DFT results

Task: estimate the r2SCAN+rVV10 result for Ti2AlN(0001) [P6_3/mmc] on a SrNbO3(010) [Pnma] substrate, coincidence cell 3.
Answer: work of separation 2.86 J/m², shortest distance across 1.97 Å and contact potential 2.79 eV

Q: What does r2SCAN+rVV10 give for P21/c LaTaO4(100) on P-4m2 Si3Ge(112) [diamond structure (110)]?
A: The work of separation is 1.31 J/m², the shortest distance across is 1.75 Å and the interface dipole is -2.89 eV.

Task: estimate the r2SCAN+rVV10 result for Cmcm TaB(010) on P63mc GaN(10-10) (remark: this method failed a lab check: work of separation).
Answer: work of separation 3.62 J/m²

Q: What does r2SCAN+rVV10 give for CaO(100) [Fm-3m] on a Cu2MgSiSe4(110) [Pmn2_1] substrate?
A: The work of separation is 0.569 J/m², the shortest distance across is 1.95 Å and the interface dipole is -1.69 eV.

Q: What does r2SCAN+rVV10 give for BaF2(111) [Fm-3m] on a ScAl3N4(010) [Cm] [wurtzite (11-20)] substrate?
A: The work of separation is 1.29 J/m², the shortest distance across is 1.80 Å and the interface dipole is -1.35 eV.

Task: estimate the r2SCAN+rVV10 result for Al2O3(100) [C2/m] on an In6WO12(11-20) [R-3] substrate.
Answer: work of separation 0.862 J/m², shortest distance across 1.90 Å and interface dipole 0.304 eV

Task: estimate the r2SCAN+rVV10 result for Fm-3m YSb(100) on Pmmn Cu3Ge(100).
Answer: work of separation 1.43 J/m², shortest distance across 2.60 Å and contact potential -0.909 eV

Task: estimate the r2SCAN+rVV10 result for P63mc GaN(0001)B on Fm-3m Li2O(111), fit 2.
Answer: work of separation 1.82 J/m², shortest distance across 1.81 Å and interface dipole 1.22 eV

Q: What does r2SCAN+rVV10 give for Zr5Al3C(10-11) [P6_3/mcm] on an YB2(10-11) [P6/mmm] substrate, coincidence cell 4?
A: The work of separation is 2.83 J/m², the shortest distance across is 2.20 Å and the contact potential is 0.557 eV.

Task: estimate the r2SCAN+rVV10 result for Bi2Te2Se(0001) [R-3m] on a K3As(0001) [P6_3/mmc] substrate.
Answer: work of separation 0.463 J/m², shortest distance across 3.38 Å and interface dipole 2.17 eV

Q: What does r2SCAN+rVV10 give for R-3c Al2O3(0001) on F-43m ZnTe(110)?
A: The work of separation is 0.460 J/m², the shortest distance across is 2.00 Å and the interface dipole is -0.213 eV.

Task: estimate the r2SCAN+rVV10 result for Sr2Ta2O7(010) [Cmcm] on an AlAs(110) [F-43m] substrate.
Answer: work of separation 1.17 J/m², shortest distance across 1.89 Å and interface dipole -2.10 eV

Task: estimate the r2SCAN+rVV10 result for TaC(100) [Fm-3m] on a TiTe2(0001) [P-3m1] substrate.
Answer: work of separation 1.00 J/m², shortest distance across 2.95 Å and contact potential -1.29 eV

Q: What does r2SCAN+rVV10 give for MnF2(110) [P4_2/mnm] on a SbI3(10-11) [R-3] substrate?
A: The work of separation is 0.462 J/m², the shortest distance across is 2.36 Å and the interface dipole is 0.781 eV.

Q: What does r2SCAN+rVV10 give for LiGa(110) [Fd-3m] on a CdSe(110) [F-43m] substrate (remark: this method failed a lab check: work of separation)?
A: The work of separation is 1.28 J/m².

Q: What does r2SCAN+rVV10 give for Fm-3m NbN(100) on I4/mcm CsN3(112) (remark: this method failed a lab check: work of separation)?
A: The work of separation is 0.589 J/m².